Calculated properties

At the DFT (r2SCAN) level, TaNbW2S5O3 (Cm) shows a mean nearest-neighbour (NN) distance of oxygen for a coordination number of 3 of 2.085 Å and a mean nearest-neighbour (NN) distance of sulfur for a coordination number of 3 of 2.430 Å.